First-principles data

BaBiBS4 in C2/m | r2SCAN (remark: without LO-TO splitting) | maximum zone-center phonon frequency (no LO-TO splitting) 906 1/cm